{"compound": "Si vacancy with added H near the interface of Si2N2O on Si(001)", "system": "3.5 angstroms inside the silicon from interface 1", "method": "r2SCAN", "remark": "one site in one model; a broken-symmetry spin state; not checked against measurements", "BE w.r.t. interstitial H at 8.4 Å into Si (BE > 0 if bound, E_F = E_VBM of Si) [eV]": 1.96, "energy gained on trapping H from an interstitial site 8.4 Å deep in the Si with E_F at Si midgap [eV]": 2.34}